compound & space group & system & method & result \\
\hline
tetragonal MoTa & P4mm, #99 & - & r2SCAN meta-GGA & lattice parameter along the a axis 3.203 Å; lattice constant c 9.759 Å; mass density 13.78 g/cc; avg. NN distance r_NN 2.755 Å; minimum interatomic distance 2.720 Å \\
tetragonal Al2Co3Si & P4/mmm, #123 & substitutional Sn impurity at the Al site, sublattice concentration 1/8 & r2SCAN meta-GGA & lattice parameter along the a axis 2.822 Å; lattice constant c 8.565 Å; average of the 14 shortest interatomic distances from the doping site 2.675 Å; volumetric strain based on volume per atom 3.066 % \\
tetragonal Mo4W2Ta & I4mm, #107 & - & r2SCAN meta-GGA & lattice parameter along the a axis 3.171 Å; lattice constant c 22.28 Å; mass density 13.82 g/cc; avg. NN distance r_NN 2.728 Å; minimum interatomic distance 2.719 Å \\
orthorhombic InS & Pnnm, #58 & substitutional Te impurity at the In site, with 6.25% tellurium & r2SCAN meta-GGA & lattice parameter along the a axis 4.612 Å; b 10.72 Å; lattice constant c 4.058 Å; average of the 4 shortest interatomic distances from the doping site 2.829 Å; volumetric strain based on volume per atom 0.862 % \\